Computed values

Q: What does one-shot HSE06 on r2SCAN+rVV10 orbitals and geometries give for an unsupported 6-cation-layer (100) slab cleaved from ferroelectric o-HfO2 (Pca21) (polarization along c, HF adsorbed on both sides, 1 per side per 25 Å² surface cell) (remark: not checked against measurements; sensitive to the arrangement of H; the k-mesh can miss a band edge)?
A: The EA (bulk band edge, mean of both faces) is 2.59 eV.

Task: estimate the one-shot HSE06 on r2SCAN+rVV10 orbitals and geometries result for an unsupported 5-cation-layer (111) slab cleaved from ferroelectric o-Hf0.5Zr0.5O2 (Pca21) (P ∥ c, alternating Hf/Zr planes, ε_biaxial = +3%, clean) (remark: not checked against measurements; the k-mesh can miss a band edge).
Answer: electron affinity of the P+ face measured from the bulk EC 1.89 eV and depth of the bulk conduction band minimum below the vacuum level of the negative polar face 2.41 eV

Task: estimate the r2SCAN+rVV10 result for a free-standing (111) slab of monoclinic (P21/c) ZrO2 with 5 cation layers (H2O coverage of 3 per 49 Å² on each side) (remark: not checked against measurements; sensitive to the arrangement of H; the k-mesh can miss a band edge).
Answer: EA (bulk band edge, mean of both faces) 2.59 eV

Task: estimate the r2SCAN+rVV10 result for the 8-cation-layer unsupported (100) slab of anatase TiO2 (space group I41/amd) (uncapped, biaxial strain: -2%) (remark: not checked against measurements; the k-mesh can miss a band edge).
Answer: EA (bulk band edge, mean of both faces) 4.87 eV

Task: estimate the one-shot HSE06 on r2SCAN+rVV10 orbitals and geometries result for a wurtzite ZnO (11-20) slab model (space group P63mc, 10 cation layers, no substrate) (uncapped, biaxial strain: +2%) (remark: not checked against measurements; the k-mesh can miss a band edge).
Answer: EA (bulk band edge, mean of both faces) 4.83 eV

Task: estimate the one-shot HSE06 on r2SCAN+rVV10 orbitals and geometries result for the 8-cation-layer CeO2(110) slab (fluorite, Fm-3m) in vacuum (H2O coverage of 4 per 42 Å² on each side) (remark: not checked against measurements; sensitive to the arrangement of H; one-shot gaps come out too wide in this compound; the k-mesh can miss a band edge).
Answer: electron affinity averaged over both surfaces 2.72 eV and calculated Eg (counting any surface states) 4.48 eV

Q: What does HSE06 on r2SCAN+rVV10 geometries give for a free-standing (10-11) film of 6 cation layers cut from hexagonal (P-3m1) La2O3 (indexed with a = 3.9 Å, b = 3.9 Å, c = 6.1 Å, no adsorbates) (remark: not checked against measurements; the k-mesh can miss a band edge)?
A: The EA (bulk band edge, mean of both faces) is -2.58 eV.